{"compound": "BaCaZn", "space_group": "P4/nmm, #129", "system": "(110) surface, t_film = 5.4 Å", "method": "hybrid DFT (HSE06)", "remark": "doubtful: it includes the strain energy of another functional's geometry", "surface formation energy [J/m^2]": 0.41}
{"compound": "Nb2AlC MAX phase", "space_group": "P63/mmc", "system": "Ni substituting for Al, 1 in 8", "method": "PET-OMat-S (machine-learned potential)", "substitutional energy [eV]": 1.17}
{"compound": "Ir2Rh3", "space_group": "P2_1/m, #11", "system": "(010) surface, t_film = 3.8 Å", "method": "TM", "remark": "doubtful: it includes the strain energy of another functional's geometry", "surface formation energy [J/m^2]": 3.25}
{"compound": "Cd3SSeTe", "space_group": "P6_3mc, #186", "method": "hybrid DFT (HSE06)", "calculated maximum bandgap in the neighbourhood of the Fermi energy [eV]": 0.924, "calculated E_LUMO − E_HOMO [eV]": 0.924}
{"compound": "La2BiSn3O6Br3", "space_group": "Cm, #8", "method": "MACE-MPA-0 (machine-learned potential)", "V/N [A^3/atom]": 20.7}
{"compound": "Ta2SbO7F", "space_group": "Cmmm", "method": "hybrid DFT (HSE06)", "heat of formation [eV/atom]": -2.54}
{"compound": "Mg6In2N", "space_group": "Fm-3m", "method": "PET-MAD-S 1.6 (machine-learned potential)", "bulk modulus K [GPa]": 48}
{"compound": "Mg4Au5Al", "space_group": "P4/mmm, #123", "system": "(110) surface, t_film = 9.2 Å", "method": "DFT (r2SCAN)", "calculated band gap [eV]": 0.00}
{"compound": "CuCrO4", "space_group": "C2/c, #15", "system": "neutral copper-site vacancy (V_{Cu}), relative to the pure elements, supercell of 36 atoms", "method": "DFT (r2SCAN)", "remark": "doubtful: it includes the strain energy of another functional's geometry", "E_f [eV]": 3.12}
{"compound": "YZrGe", "space_group": "P4/nmm, #129", "system": "(100) surface, t_film = 4.1 Å", "method": "HSE12s", "workfunction [eV]": 3.12}
{"compound": "In6AlN7", "space_group": "R3m, #160", "method": "DFT (r2SCAN)", "calculated E_LUMO − E_HOMO [eV]": 0.155}
{"compound": "Zr4Nb2C3N3", "space_group": "C2/m", "system": "Bi substituting for Zr, 1 in 12", "method": "DFT (r2SCAN)", "N(E) within ~0.4 eV of EF [states/eV per atom]": 0.265}
{"compound": "CdHg4STe4", "space_group": "Imm2, #44", "system": "(100) surface, t_film = 4.5 Å", "method": "DFT (r2SCAN)", "E_vac − E_CBM [eV]": 3.69}
{"compound": "Sn3SiO8", "space_group": "P3, #143", "method": "hybrid DFT (HSE06)", "V/N [A^3/atom]": 21.9}
{"compound": "Zr2BN", "space_group": "Cmcm, #63", "system": "(001) surface, t_film = 8.0 Å", "method": "hybrid DFT (HSE06)", "calculated band gap [eV]": 0.00}
{"compound": "MgCd2S2Te", "space_group": "P3m1", "system": "(11-20) surface, 4.2 Å film", "method": "HISS+SOC", "calculated lowest direct bandgap [eV]": 3.602}
{"compound": "Sr2Pt2SiGe5", "space_group": "Amm2, #38", "method": "DFT-PBEsol", "V/N [A^3/atom]": 19.9}
{"compound": "NaBaTa2O6", "space_group": "Cmmm", "system": "neutral Ta vacancy, 30-atom cell, from the pure elements", "method": "hybrid DFT (HSE06)", "remark": "doubtful: it includes the strain energy of another functional's geometry", "E_f [eV]": 10.08}
{"compound": "BaSrPd2P2", "space_group": "P-3m1, #164", "system": "(11-20) surface, t_film = 4.1 Å", "method": "mBEEF", "N(E) within ~0.2 eV of EF [states/eV per atom]": 0.383}
{"compound": "MgHf2In3", "space_group": "P4/mmm, #123", "system": "substitutional mercury on the indium site (Hg_{In}) (next to 4 Hf, 4 In and 4 Mg), 16.7% Hg doping", "method": "DFT (r2SCAN)", "N(E) within ~0.4 eV of EF [states/eV per atom]": 0.479}
{"compound": "Pb2FeTaO6", "space_group": "I4/m, #87", "system": "(100) surface, t_film = 8.4 Å", "method": "DFT (r2SCAN)", "remark": "not the ground state", "E_vac − E_CBM [eV]": 4.69}
{"compound": "LaCuO3", "space_group": "Imma", "system": "neutral O vacancy (5-fold site), 40-atom cell", "method": "PBEsol+DMFT", "largest screened d-shell local moment in the paramagnetic phase [μ_B]": 0.165, "max. d-shell μ_inst [μ_B]": 0.945}
{"compound": "Hf6Zr2N", "space_group": "Fm-3m", "system": "W substituting for Hf, 1 in 24", "method": "DFT (r2SCAN)", "N(E) within ~0.4 eV of EF [states/eV per atom]": 1.006}
{"compound": "HfZrSe3Te", "space_group": "C2/m, #12", "system": "two-dimensional (2D) nanosheet, 3L", "method": "rVV10", "remark": "doubtful: the cells may differ in a second way, such as a distortion that only some of them made, so their differences needn't come from the stated change", "E_vac − E_CBM [eV]": 5.24}